Calculations on RbSnSe2S [P-1] with PBEsol yield a bulk elastic modulus of 14 GPa.
Calculations on monoclinic In6Ga4AsP5Sb4 [C2, monoclinic] with PET-OMat-S (machine-learned potential) yield a bulk elastic modulus of 50 GPa.
With MACE-MPA-0 (machine-learned potential), we obtain for tetragonal HfTiCu3 [P4/nmm, tetragonal] a bulk elastic modulus of 130 GPa.
Calculations on trigonal SrPt2CuSi2 [P-3m1, trigonal] with MACE-MPA-0 (machine-learned potential) yield a bulk elastic modulus of 100 GPa.